DFT results

Crystal & Case & Method & Remark & Quadrupole coupling C_Q of ¹⁷O [MHz] & Field-gradient asymmetry η \\
\hline
amorphous InGaZnO4 (cooled at 270 K/ps) & O atom (neighbours Ga at 1.92 Å (which has 4 O), Zn at 2.03 Å (4 O), Zn at 2.07 Å (3 O), In at 2.12 Å (5 O); 2.48 Å from the defect) at an O vacancy (charge 0; the missing O was bonded to 2 In and 1 Zn; nearest metals Zn at 1.7 Å, In at 1.9 Å, In at 2.4 Å, Zn at 2.9 Å and Zn at 3.1 Å) & DFT (r2SCAN) & such values missed their lab check; a learned potential made the glass & -2.66 & 0.57 \\